Fe3V2Ge (P63/mmc, No. 194)
functional: r2SCAN meta-GGA
Ge 4p orbital occupancy per atom: 3.4
centroid of the occupied Ge 4p PDOS (EF = 0): -4.23 eV